Calculated properties

Within r2SCAN+SOC, Sc4Pd2CuIn (space group R-3m) is found to have an electronic DOS in a window of about ±0.4 eV centered on the Fermi energy of 0.661 states/eV per atom. the MgPb2SnSe4(0 1 0) surface (space group C2/m) (4.2 Å film) was studied in HSE06, where its calculated E_gap equals 2.4 eV. Within PBEsol, the (100) surface of Rh3CuGa4 (space group I4/mmm) (4.0 Å film) is found to have an electronic DOS in a window of about ±0.2 eV centered on the Fermi energy of 0.561 states/eV per atom. CsAgTeS3 (space group P2_1/c) was studied in HSE06 (remark: doubtful: it includes the strain energy of another functional's geometry), where its ΔHf equals -0.5 eV/atom. SrSc2In3 (space group P4/mmm) was studied in HSE06, where its calculated E_gap equals 0.0 eV. Within HSE06, a neutral Na interstitial in NaAlP2S6 (space group Fdd2) (40-atom cell) is found to have a calculated widest gap in the density of states around EF of 3.473 eV and a calculated energy of the lowest unoccupied state relative to the highest occupied state of 0.000 eV. Within PBEsol, the (101) surface of Ta5W4Mo (space group P4/mmm) (12.6 Å film) is found to have a surface energy γ of 3.7 J m⁻². Within HISS, a neutral Li vacancy in Cs3Li2Br5 (space group Imm2) (30-atom cell) is found to have a calculated widest gap in the density of states around EF of 3.485 eV, a calculated energy of the lowest unoccupied state relative to the highest occupied state of 1.958 eV, a net spin magnetization integrated over the cell of 1 μB and a largest single-site spin moment (m_max) of 0.415 μB.